Computed values

Task: estimate the HSEsol result for Nb$_9$AsO$_{25}$ in P4/n ([110] axis strained uniaxially by -1.5%).
Answer: theoretical E$_g$^dir 3.835 eV

Q: What does HSEsol give for In$_2$MnZnF$_6$ in Fm$\bar{3}$m ([110] axis strained uniaxially by -2%)?
A: The maximum local spin moment is 4.431 μB.

Task: estimate the DFT-PBEsol result for CuCo$_2$Sn$_2$ in Pmma (-0.8% isotropic strain within the (100) plane).
Answer: lattice parameter a 5.198 angstrom, b-axis length 4.033 angstrom, cell parameter along the c axis 7.021 angstrom, ρ 9.450 g/cm^3, mean NN distance 2.519 angstrom and d$_{min}$(Sn–first shell) 2.489 angstrom

Task: estimate the r²SCAN+SOC result for NpRu2Si2 in I4/mmm.
Answer: magnetic moment per atom 0.70 μ_B/atom

Task: estimate the DFT-r2SCAN result for LaAuSbBi in Pmm2.
Answer: maximum distance from Bi to its first-shell neighbors 3.499 angstrom

Q: What does DFT (LDA) give for TlInB$_2$O$_6$ in R$\bar{3}$ (-3% isotropic strain within the (11$\bar{2}$0) plane)?
A: The conduction-band effective mass is 0.49 mₑ.

Q: What does DFT-PBEsol give for MnPt$_2$ in I4$_1$/amd?
A: The lattice parameter a is 3.851 angstrom, the cell parameter along the c axis is 23.22 angstrom, the ρ is 17.17 g/cm^3 and the mean NN distance is 2.698 angstrom.

Q: What does DFT-r2SCAN give for V$_5$Ge in Cmmm?
A: The cell volume per atom is 13.4 Å³ per atom.

Task: estimate the DFT-r2SCAN result for Cd$_2$Sn$_2$SiO$_8$ in C2/m.
Answer: lattice parameter a 12.68 angstrom, b-axis length 3.111 angstrom, cell parameter along the c axis 10.10 angstrom, ρ 6.126 g/cm^3, mean NN distance 1.951 angstrom and β angle of the conventional unit cell 122.7 °

Task: estimate the DFT-r2SCAN result for HgIn$_4$As$_4$S in R3m (remark: doubtful: the gap is so narrow that the bands may be crossed or inverted).
Answer: theoretical band gap 0.02 eV

Task: estimate the rigid-ion Morse (force field) result for Ba$_3$Ti$_2$O$_7$ in Imm2 (remark: doubtful).
Answer: compression modulus 121 GPa

Task: estimate the HSEsol result for CoIr$_2$In$_3$ in P$\bar{3}$m1.
Answer: magnetic moment per atom 0.27 μ_B/atom